Computed values

Mg₂ZrCrC₂N₂ [P6₃/mmc], temperature: 300 by r²SCAN (remark: without scattering by electrons or spins; metallic, and in good metals electrons carry most of the heat; the lattice part leaves out scattering by electrons, so may be too high) => lattice thermal conductivity in its best direction at 300 K by the Boltzmann equation in r2SCAN 18.55 W/(m K), mean lattice thermal conductivity with one isotope of each element at 300 K by the Boltzmann equation in r2SCAN 15.82 W/(m K), lattice thermal conductivity along a at 300 K by the Boltzmann equation in r2SCAN 18.55 W/(m K), lattice thermal conductivity along b at 300 K by the Boltzmann equation in r2SCAN 18.55 W/(m K), lattice thermal conductivity along c at 300 K by the Boltzmann equation in r2SCAN 7.85 W/(m K)